{"compound": "tetragonal tantalum nitride Ta4N5", "space_group": "I4/m, No. 87", "system": "indium interstitial (In_i)", "method": "RPBE on r2SCAN geometries", "remark": "not checked against measurements; it pushes an atom of Ta off its site", "solution energy (against bulk In) [eV]": 5.10}
{"compound": "hexagonal WC (tungsten carbide)", "space_group": "P-6m2, No. 187", "system": "N at a vacancy trap on the W sublattice, N in V_W (5 W, 1 C nearby), displaced host C, solution energy with vacancy formation, N from NH3, H2 released, μ_W = elemental W", "method": "r2SCAN", "remark": "not checked against measurements", "solution energy (without zero-point energy) [eV]": 6.85, "solution energy (with zero-point energy) [eV]": 6.44}
{"compound": "TiSi", "space_group": "Pnma", "system": "Hf on Si's site, rich limits set by the pure elements or spontaneous vacancies, ignoring other compounds", "method": "RPBE on r2SCAN geometries", "remark": "not checked against measurements", "solution energy (Ti-rich, Hf from bulk Hf) [eV]": 2.17, "solution energy (Si-rich, Hf from bulk Hf) [eV]": 3.65}
{"compound": "orthorhombic Mo2C (dimolybdenum carbide)", "space_group": "Pbcn, No. 60", "system": "manganese atom occupying a molybdenum lattice site (MnMo), element-rich limits at μi = μi(pure element) or where a vacancy formation energy reaches zero, other compounds neglected", "method": "RPBE on r2SCAN geometries", "remark": "not checked against measurements", "solution energy (Mo-rich, Mn from bulk Mn) [eV]": 0.41, "solution energy (C-rich, Mn from bulk Mn) [eV]": 0.13}